First-principles data

Within r²SCAN ΔSCF, an O atom (neighbours Ga at 1.85 Å (which has 4 O), Ga at 1.88 Å (4 O), Zn at 1.96 Å (4 O); 3.54 Å from the defect) at an O vacancy (charge 0; the missing O was bonded to 1 Ga and 3 Zn; nearest metals Zn at 1.2 Å, Ga at 1.4 Å, Zn at 3.0 Å, Zn at 3.2 Å and Ga at 3.2 Å) in a-In–Ga–Zn–O with cation ratio In:Ga:Zn = 1:3:2 (remark: not checked against measurements; a learned potential made the glass; includes a lasting rearrangement of the glass) is found to have a core-level O 1s binding-energy shift (relative to its element's mean in the defect-free film) of -0.05 eV.
near-interface V_O in a Hf$_{0.5}$Zr$_{0.5}$O$_2$/SiO$_2$/Si(001) heterostructure (0.1 Å into the amorphous Hf0.5Zr0.5O2 from interface 2, the first interface of SiO2 with Hf0.5Zr0.5O2, at a site bonded to 1 Si + 2 Zr) was studied in TASK (remark: one site in one model; the defect moves or rebonds away from this site; includes a wider rearrangement of the stack; a lower state of another sort isn't counted; not converged with the cell's size; a lower structure may be missing; the same calculation in HSE06 missed its lab check), where its transition level above valence band of Si (+2/0) equals 0.62 eV.
Within rev-vdW-DF2, the reaction Ru(C2H5)Cp(CO)2* + O* → Ru(CH3CH)Cp(CO)2* + OH* on Ru(10-11) (remark: the barrier may be far too high, as the path may not begin at the reactant's lowest pose) is found to have a zero-point correction to the forward barrier of -0.07 eV.
Within r²SCAN on HSE06 geometries, Cd on Ge's site in diamond-cubic Ge [Fd-3m] (at the measured lattice, charge 0, spin 1, about C3v symmetry, nucleus: Ge with 3 Ge at 2.41 to 2.44 Å and 1 Cd at 2.57 Å, with the most spin, mean of 3 alike) (remark: probably depends on the cell's size; sensitive to the k-mesh; the isotropic part lacks core polarization) is found to have an isotropic ⁷³Ge hyperfine coupling a of -9.57 MHz and an axial ⁷³Ge hyperfine coupling b (A∥ = a + 2b) of -4.40 MHz.
Within PBEsol on HSE06 geometries, Be$_\text{Hf}$ in monoclinic hafnia (charge -1, spin 1/2, about C1 symmetry, nucleus: Hf with 7 O at 2.02 to 2.34 Å, 2.11 Å from the atom with the most spin) (remark: this charge is never the stable one; the isotropic part lacks core polarization) is found to have an isotropic ¹⁷⁷Hf hyperfine coupling a of -23.3 MHz and an axial ¹⁷⁷Hf hyperfine coupling b (A∥ = a + 2b) of 1.96 MHz.
A C atom (in C6H14NSi; bonded to 3 H and C; one of 4 alike) of reacted SiH3(NiPr2) (split into C6H14NSi (on Pt) and 3 × H (on Pt)) on Pt(111) (clean surface) (adsorbed at an areal density of 0.94/nm²) was studied in r²SCAN+rVV10 (remark: other products may be lower), where its shortest bond length C-H equals 1.09 Å, its longest bond length C-H equals 1.10 Å, its bond length C-C equals 1.53 Å and its height above the adsorbate-free surface's top heavy atom equals 4.0 Å.
An O atom (bonded to 1 In and 2 Ga; 2.86 Å from the defect) at interstitial H (charge -1; as a hydroxyl; nearest metals Ga at 2.5 Å, In at 2.6 Å, In at 2.7 Å, In at 3.0 Å and In at 3.2 Å) in a-In–Ga–Zn–O with cation ratio In:Ga:Zn = 2:3:1 was studied in LAK on r²SCAN geometries (remark: such values missed their lab check; a learned potential made the glass; it may ionize in a larger cell; metals trap two of the electrons, and in HSE06 such forms are almost never as stable as charge +1), where its quadrupole coupling C_Q of ¹⁷O equals 5.00 MHz.
Within RPBE-D3//r²SCAN+rVV10, EtOH adsorbed on α-cristobalite SiO2(101) with 4.9 Cl per nm² (undissociated, 0.61 molecules/nm²) (remark: not checked against measurements) is found to have an adsorption energy (negative if bound) of -0.33 eV.
Within RPBE//rev-vdW-DF2, the reaction Hf(CH3O)(MeCp)2(CH3)(NH3)* → Hf(CH3O)(MeCp)2(NH3)* + CH3* on Hf/N-terminated HfN(100) is found to have an activation barrier from the adsorbed reactant of 1.36 eV.
Within collision-limit rate theory on ωB97M-V//ωB97X-D3(BJ), the protonolysis reaction TiH$_3$Cl(g) + H$_2$(g) → TiH$_4$(g) + HCl(g) (remark: this method missed its lab check on rates; no saddle was found, and the real rate may be far lower) is found to have a log10 of an upper bound on the reaction probability per collision (100 °C, high-pressure limit) of -27.7, a log10 of an upper bound on the reaction probability per collision (200 °C, high-pressure limit) of -21.9, a log10 of an upper bound on the reaction probability per collision (300 °C, high-pressure limit) of -18.1 and a log10 of an upper bound on the reaction probability per collision (400 °C, high-pressure limit) of -15.5.
the protonolysis reaction B(CH$_3$)(NH$_2$)$_2$(g) + NH$_3$(g) → B(NH$_2$)$_3$(g) + CH$_4$(g) was studied in transition-state theory with Eckart tunneling on ωB97M-V//ωB97X-D3(BJ) (remark: this method missed its lab check on rates), where its log10 of the rate constant in cm³ molecule⁻¹ s⁻¹ (100 °C, high-pressure limit) equals -41.1, its log10 of the rate constant in cm³ molecule⁻¹ s⁻¹ (200 °C, high-pressure limit) equals -35.4, its log10 of the rate constant in cm³ molecule⁻¹ s⁻¹ (300 °C, high-pressure limit) equals -31.5 and its log10 of the rate constant in cm³ molecule⁻¹ s⁻¹ (400 °C, high-pressure limit) equals -28.7.
Within r2SCAN meta-GGA, the (P$_\text{N}$–Va$_\text{N}$) defect complex in hexagonal gallium nitride (charge +3, Cs symmetry, local vibrational mode: the highest of 3, in a phonon gap) (remark: its lab check passed, but had no case like this) is found to have a harmonic wavenumber of 513 cm-1.